Computed values

We ran HSE06 on the Ba_{Hf}-V_{O} complex in monoclinic HfO2 (charge -1, spin 1/2, on the O site with 3 Hf at a mean 2.08 Å, about C1 symmetry, nucleus: O with 4 Hf at 2.14 to 2.29 Å, 2.14 Å from the atom with the most spin) and found that its principal ¹⁷O hyperfine value (smallest in size) is -22.7 MHz, its principal ¹⁷O hyperfine value (middle in size) is -22.8 MHz, its principal ¹⁷O hyperfine value (largest in size) is -29.4 MHz and its core-polarization part of the isotropic ¹⁷O hyperfine coupling is 1.31 MHz. We ran PBEsol on the point defect Al_{C} in 4H-SiC (4H host, Al at a hexagonal C site (off-site relaxed, interstitial + vacancy-like), charge +3, 2 unpaired electrons) (remark: its small supercell probably lowers the symmetry; from a small supercell, whose images affect the defect strongly) and found that its on-site force constant of Al (softest direction) is 11.0 eV/Å², its on-site force constant of Al (intermediate direction) is 21.0 eV/Å² and its on-site force constant of Al (stiffest direction) is 22.2 eV/Å².